Computed values

## Cu [Fm-3m], cleavage through a sheet of S on Cu sites in the (111) plane, 18.09 S per nm² or 1 per primitive cell of the plane, neutral cell, cut between atomic planes 2.06 Å apart
DFT (r2SCAN) results
traction at a rigid opening displacement of 2.2 Å: 1.33 GPa

## Mo1 Si2 [I4/mmm, #139], (001) cleavage through a layer of substitutional Ni on Mo sites, C11b, Ni areal density 2.44 atoms/nm², i.e. 1 per 4 primitive cells of the cleavage plane, no net charge, cleavage between layers separated by 1.33 Å, symmetric Si termination
DFT (r2SCAN) results
traction at a rigid opening displacement of 0.25 Å: 25.4 GPa
traction at a rigid opening displacement of 0.45 Å: 31.5 GPa
traction at a rigid opening displacement of 0.54 Å: 32.0 GPa
traction at a rigid opening displacement of 0.65 Å: 31.3 GPa
traction at a rigid opening displacement of 0.9 Å: 27.0 GPa
traction at a rigid opening displacement of 1.4 Å: 14.5 GPa